Computed values

NbTi₃Si₂Ge₂ in Pmmm, #47 by DFT-LDA → volume 15.0 Å³ per atom
GaAlP2 in R3m by DFT (PBE) → volume 20.9 Å³ per atom